Calculated properties

RbMgH<sub>2</sub>F (space group P4/mmm) (uniaxial ε_[110] = +2.25%, ε<sub>⊥</sub> = 0) was studied in SOGGA11, where its lowest optical phonon frequency at Γ (imaginary shown as negative) equals 106.7 cm-1, its mean high-frequency relative permittivity equals 2.912 and its polarization-averaged long-wavelength refractive index equals 1.706.
Within DFT (r2SCAN), CsAgCdO2 (space group C2/m) (on the lattice of CsNaCdO2) is found to have a lowest optical phonon frequency at Γ (imaginary shown as negative) of 24.29 cm-1.
Within r²SCAN+rVV10, GeSSe (space group P21/m) is found to have a lowest optical phonon frequency at Γ (imaginary shown as negative) of 95.36 cm-1.
Within DFT-PBEsol, Li2SnGeSe3S (space group Cm) (+1.6% biaxial strain in the (100) plane) is found to have a lowest optical phonon frequency at Γ (imaginary shown as negative) of 19.44 cm-1, a mean high-frequency relative permittivity of 9.482 and a polarization-averaged long-wavelength refractive index of 3.079.